Computed values

| Formula | Symmetry | Case | Theory | Remark | Energy of substitution [eV] |
|---|---|---|---|---|---|
| BaGa2Se4 | Cccm | I substituting for Se (site 1 of 2), 1 in 16 | r2SCAN+D3(BJ) | doubtful: it includes the strain energy of another functional's geometry | 1.5 |
| rhombohedral HgZn<sub>3</sub>Te<sub>4</sub> | R3m, #160 | antimony-on-tellurium substitution (SbTe) (site 4 of 4), 1 in every 16 substituted | HSE06 | - | 1.8 |
| hexagonal CuCNS | P6<sub>3</sub>mc, #186 | bismuth-on-sulfur substitution (BiS), 1 in every 8 substituted | PBEsol | - | 2.3 |
| 2H-NbS<sub>2</sub> | P6<sub>3</sub>/mmc, #194 | gallium-on-niobium substitution (GaNb), 1 in every 8 substituted | r2SCAN+rVV10 | doubtful: it includes the strain energy of another functional's geometry | 3.9 |